## K2FeSO4F3 (Pbcn, orthorhombic), (110)-oriented surface, terminated by half a plane of O, with K beneath, from the bulk band edges
HSE06 results
electron affinity: 3.24 eV